Calculations on ZrTiNb2Si4 (space group Pmm2, #25) with revTPSS yield a computed band-gap energy of 0.00 eV.
With HSE06 hybrid DFT, we obtain for HfZrO4 (space group P21) (on the lattice of HfTiO4) a computed band-gap energy of 5.93 eV.
With HSE06@PBE, we obtain for RbLuSbI (space group R3m, #160) (4 GPa) a computed band-gap energy of 1.51 eV.
Calculations on FeCoPtNi (space group Pm, #6) (under uniaxial strain of -0.75% in the [100] direction) with DFT (PBEsol) yield a computed band-gap energy of 0.00 eV.
With HSE06@PBE, we obtain for Ba2InSbTe5 (space group Cmc2_1, #36) a computed band-gap energy of 1.05 eV.
Calculations on TeI2 (space group P4_2/mnm, #136) with GLLB-SC yield a computed band-gap energy of 1.49 eV.
Calculations on W2Mo2S3Se5 (space group P3m1, #156) with HSE06 hybrid DFT yield a computed band-gap energy of 1.12 eV.
Calculations on Ba2FeNbO6 (space group P4/mmm, #123) (+1.5% (001) biaxial strain) with LDA+U (remark: not the ground state) yield a computed band-gap energy of 0.00 eV.